Simulation summary

hafnia in Pca2_1, Sc–Si complex (Sc_Hf–Si_Hf) | PBE0 (remark: the host may rearrange around Sc_Hf–Si_Hf(+1)) | transition level ε(+/0) measured from the VBM 0.98 eV
SrAu2 in Imma, (001) surface, ending in Sr over 2 Au | r²SCAN | γ_surf 0.89 J/m2
CdZn3Se4 in P-4m2, Cd vacancy, in the growth that favours it most | r²SCAN+rVV10 with HSE06 band edges | formation energy (E_F = E_g/2) 1.03 eV
4H-SiC in P63mc, interstitial Cu | r²SCAN with HSE06 band edges | transition level ε(+/0) measured down from the CBM 0.05 eV